Calculated properties

At the r2SCAN level, Ba2Ca12Ga7 (P-6) shows a Ba-5d N(EF) per eV per Ba atom of 0.46, a Ca-3d N(EF) per eV per Ca atom of 0.31, a Ga-4s N(EF) per eV per Ga atom of 0.010 and a Ga-4p N(EF) per eV per Ga atom of 0.95.

At the r2SCAN level, MgZr2Ir3 (P4/mmm) shows a formation energy per atom of -0.80 eV per atom.

According to r2SCAN, Sc2Ni3Pt3 (Pmmm) has an elastic stiffness C44 of 107 GPa, an elastic stiffness C55 of 111 GPa and an elastic stiffness C66 of 126 GPa.

According to r2SCAN+U, CaMoF5 (C2/c) has a local magnetic moment on Mo of 1.71 μ_B.

At the r2SCAN level, K2RaAm2O7 (I4/mmm) shows an ab-plane hole mass of 6.1 mₑ and a hole effective mass along the c axis of 31 mₑ.

According to r2SCAN, Rb2KEuF6 (P21/c) has a number of electrons in occupied 4f states per Eu atom of 6.1, an occupied Eu 4f band centre relative to the VBM of -0.60 eV, a number of electrons in occupied 2p states per F atom of 5.7 and an occupied F 2p band centre relative to the VBM of -2.52 eV.

According to r2SCAN+rVV10, Cs2AsH (Cmcm) has a hole mass along the b-axis of 1.7 mₑ, a hole effective mass along the c axis of 2.8 mₑ and a mh* along a of 2.9 mₑ.

At the r2SCAN level, Sr2MgAg6 (P-3m1) shows a number of electrons in occupied 4d states per Ag atom of 9.9 and a silver 4d band centre (filled states only, Fermi level at zero) of -4.88 eV.

At the r2SCAN shifted to the HSE06 gap level, Mg2C (Fm-3m) shows a refractive index in the long-wavelength limit of 2.71, an ε∞ of 7.32, an index of refraction at 589 nm of 2.99, a lowest photon energy with direct absorption coefficient α_dir ≥ 1 μm⁻¹ of 2.33 eV, a theoretical onset–gap separation (E_onset − E_gap) of 0.94 eV and a lowest photon energy with direct absorption coefficient α_dir ≥ 10 μm⁻¹ of 3.07 eV.

At the r2SCAN level, NbMn2 (Fd-3m) shows a shortest Mn–Mn bond length of 2.50 Å and a shortest Nb–Mn distance of 2.93 Å.

According to r2SCAN, Cr2Ni6Pt (C2/m) has a largest magnetic moment from the spin density integrated over an atomic sphere of 2.53 μ_B.

At the r2SCAN level, Ca3Rh2Pt2Ge4 (Immm) shows a hyperbolic window width of 0.00 eV and an average interband ε₂ between 800 and 2500 nm of 34.